Computed values

SCAN predicts that NaSbN2 [R-3m] has an electron effective mass of 0.21 electron masses.